According to r²SCAN, ScI3O9 in P6_3 (remark: doubtful: this method may have relaxed the cell to another structure than the given one) has a lowest optical phonon at the zone centre (negative if imaginary) of 42.29 cm⁻¹ and a mean electronic relative permittivity of 3.628. According to SevenNet-l3i5 (machine-learned potential), β-potassium bismuth sulfide (on the lattice of TlBiS2) has a lowest optical phonon at the zone centre (negative if imaginary) of 63.82 cm⁻¹.